## Cu3Se2Te (P3m1, trigonal), (0001) in-plane biaxial strain of +2%
PBEsol results
remark: doubtful
strain along the (0001) plane normal: -1.152 %

## CoNbSe4 (P-6m2, hexagonal), (0001) in-plane biaxial strain of -1%
rev-vdW-DF2 results
strain along the (0001) plane normal: 0.751 %

## InGa3Te2Se2 (P3m1, trigonal), (0001) in-plane biaxial strain of +1%
PBE+D3(BJ) results
strain along the (0001) plane normal: -0.779 %

## In3P2As (P3m1), -1.5% biaxial strain in the (0001) plane
r²SCAN results
strain along the (0001) plane normal: 0.883 %

## LaBiIn2O6 (P-3m1, trigonal), (0001) in-plane biaxial strain of -0.8%
PBEsol results
strain along the (0001) plane normal: 0.999 %

## IrCo (R-3m, rhombohedral), (0001) in-plane biaxial strain of -2.4%
PBEsol results
strain along the (0001) plane normal: 1.202 %

## Li2IrReO6 (R3, rhombohedral), (0001) in-plane biaxial strain of +2%
PBEsol results
strain along the (0001) plane normal: -2.289 %

## Fe2BiAsO6 (R3, rhombohedral), (0001) in-plane biaxial strain of +3%
PBEsol results
strain along the (0001) plane normal: -1.893 %

## CdS (P3m1), -3% biaxial strain in the (0001) plane
r²SCAN results
strain along the (0001) plane normal: 2.797 %

## Zr5C2N3 (R-3m, rhombohedral), (0001) in-plane biaxial strain of +3%
r²SCAN results
strain along the (0001) plane normal: -1.723 %

## InGaPSb (P3m1, trigonal), (0001) in-plane biaxial strain of -1.2%
PBE results
strain along the (0001) plane normal: 0.508 %

## Hf3Ti2Ga3 (P63/mcm, hexagonal), (0001) in-plane biaxial strain of -0.8%
PBEsol results
strain along the (0001) plane normal: 0.436 %